{"compound": "O adsorbed at 1.6 per nm² on H-terminated Ge(111) (one H on each top Ge)", "system": "reaction H2O(g) → O(surface) + H2(g), surface area of 1.25 nm² per cell", "method": "r2SCAN+rVV10", "remark": "this method missed its lab check on metals", "average ΔE of reaction over the coverage range from zero to the present coverage [eV]": -0.07}